First-principles data

- clean Ru(0001), Cl atom (in ClIn; bonded to In) of reacted InCl3 (split into ClIn (on Ru) and 2 × Cl (on Ru)), coverage 0.99 per nm²: r²SCAN on r²SCAN+rVV10 geometries (remark: other products may be lower; a charge-transfer final state, so the main line may lie higher) Bader atomic charge q(Cl) in the core-hole final state, hole charge counted 0.04 e, gain in QTAIM electron population of the adsorbate due to the core hole (exaggerates the charge transfer) 0.83
- Si(100)-(2×1) with every dimer capped by one OH and one H, the OH groups aligned on one side of the row, Cl atom (bonded to Si of the surface; one of 2 alike) of reacted Cl2 (split into 2 × Cl (on Si)), coverage 0.85 per nm²: r²SCAN on r²SCAN+rVV10 geometries (remark: other products may be lower) ground-state Bader charge of Cl -0.77 e, Bader atomic charge q(Cl) in the core-hole final state, hole charge counted -0.03 e, gain in QTAIM electron population of the adsorbate due to the core hole (exaggerates the charge transfer) 0.24
- Si₃N₄(0001) (β phase, NH₂: 6.0 nm⁻², NH: 6.0 nm⁻²), Cl atom (bonded to Ge; Cl-Ge 2.19 Å; one of 2 alike) of intact adsorbed GeCl4, coverage 0.67 per nm²: r²SCAN on r²SCAN+rVV10 geometries (remark: a bond of the surface opens) ground-state Bader charge of Cl -0.54 e, Bader atomic charge q(Cl) in the core-hole final state, hole charge counted 0.10 e, gain in QTAIM electron population of the adsorbate due to the core hole (exaggerates the charge transfer) 0.18
- clean (100) surface of TiN, Cl atom (bonded to Al, and to Ti of the surface; one of 3 alike) of intact adsorbed AlCl3, coverage 0.86 per nm²: r²SCAN on r²SCAN+rVV10 geometries ground-state Bader charge of Cl -0.81 e, Bader atomic charge q(Cl) in the core-hole final state, hole charge counted -0.10 e, gain in QTAIM electron population of the adsorbate due to the core hole (exaggerates the charge transfer) 0.37, max–min spread in initial-state Cl 2p3/2 chemical shifts among like atoms 0.07 eV
- bare amorphous InGaZnO4, Cl atom (bonded to Si; Cl-Si 2.12 Å; one of 3 alike) of intact adsorbed Si2Cl6, coverage 0.86 per nm²: r²SCAN on r²SCAN+rVV10 geometries (remark: one small patch, and a learned potential made the glass; at best metastable, as a reacted form is lower) ground-state Bader charge of Cl -0.73 e, Bader atomic charge q(Cl) in the core-hole final state, hole charge counted -0.01 e, gain in QTAIM electron population of the adsorbate due to the core hole (exaggerates the charge transfer) 0.13, max–min spread in initial-state Cl 2p3/2 chemical shifts among like atoms 0.38 eV
- α-cristobalite SiO₂(101) surface with 4.9 single silanol groups per nm², Cl atom (bonded to Al; accepting an H bond from O; one of 2 alike) of intact adsorbed AlMeCl2, coverage 0.61 per nm²: r²SCAN on r²SCAN+rVV10 geometries ground-state Bader charge of Cl -0.81 e, Bader atomic charge q(Cl) in the core-hole final state, hole charge counted 0.02 e, gain in QTAIM electron population of the adsorbate due to the core hole (exaggerates the charge transfer) 0.08, max–min spread in initial-state Cl 2p3/2 chemical shifts among like atoms 0.19 eV
- HfO₂(-111) (monoclinic, hydroxylated, 2.3 terminal OH nm⁻² + 2.3 bridging OH nm⁻²), Cl atom (in ClMoO2; bonded to Mo) of the adsorbed product of the step O-H* + MoO2Cl2 → O-MoO2Cl* + HCl, coverage 0.76 per nm²: r²SCAN on r²SCAN+rVV10 geometries (remark: the product may have lower forms) ground-state Bader charge of Cl -0.49 e, Bader atomic charge q(Cl) in the core-hole final state, hole charge counted 0.13 e, gain in QTAIM electron population of the adsorbate due to the core hole (exaggerates the charge transfer) 0.32
- clean Cu(111), Cl atom (bonded to 3 Cu of the surface) of the adsorbed product of the step HfCl4 → HfCl3* + Cl*, coverage 1.14 per nm²: r²SCAN on r²SCAN+rVV10 geometries (remark: the product may have lower forms) ground-state Bader charge of Cl -0.53 e, Bader atomic charge q(Cl) in the core-hole final state, hole charge counted -0.02 e, gain in QTAIM electron population of the adsorbate due to the core hole (exaggerates the charge transfer) 0.56
- clean Mo(110), Cl atom (in Cl4Mo; bonded to Mo, and to Mo of the surface; one of 2 alike) of the adsorbed product of the step MoCl5 → MoCl4* + Cl*, coverage 0.89 per nm²: r²SCAN on r²SCAN+rVV10 geometries (remark: the product may have lower forms) ground-state Bader charge of Cl -0.61 e, Bader atomic charge q(Cl) in the core-hole final state, hole charge counted -0.06 e, gain in QTAIM electron population of the adsorbate due to the core hole (exaggerates the charge transfer) 0.68, max–min spread in initial-state Cl 2p3/2 chemical shifts among like atoms 0.05 eV
- amorphous Al₂O₃ bearing 7.2 OH groups per square nanometer, Cl atom (bonded to In; Cl-In 2.36 Å) of intact adsorbed InCl3, coverage 0.90 per nm²: r²SCAN on r²SCAN+rVV10 geometries (remark: one small patch, and a learned potential made the glass; the surface is metastable, as it has a lower form; a bond of the surface opens) ground-state Bader charge of Cl -0.60 e, Bader atomic charge q(Cl) in the core-hole final state, hole charge counted 0.10 e, gain in QTAIM electron population of the adsorbate due to the core hole (exaggerates the charge transfer) 0.16
- bare Ir(111), Cl atom (in C2H6ClSi; bonded to Si, and to Ir of the surface) of reacted SiMe2Cl2 (split into C2H6ClSi (on Ir) and Cl (on Ir)), coverage 0.98 per nm²: r²SCAN on r²SCAN+rVV10 geometries (remark: other products may be lower) ground-state Bader charge of Cl -0.62 e, Bader atomic charge q(Cl) in the core-hole final state, hole charge counted -0.06 e, gain in QTAIM electron population of the adsorbate due to the core hole (exaggerates the charge transfer) 0.66
- clean (110) surface of RuAl, Cl atom (bonded to Si) of intact adsorbed SiMeCl3, coverage 1.00 per nm²: r²SCAN on r²SCAN+rVV10 geometries (remark: at best metastable, as a reacted form is lower; the hole is probably overscreened in this small cell; a charge-transfer final state, so the main line may lie higher) Bader atomic charge q(Cl) in the core-hole final state, hole charge counted -0.11 e, gain in QTAIM electron population of the adsorbate due to the core hole (exaggerates the charge transfer) 0.64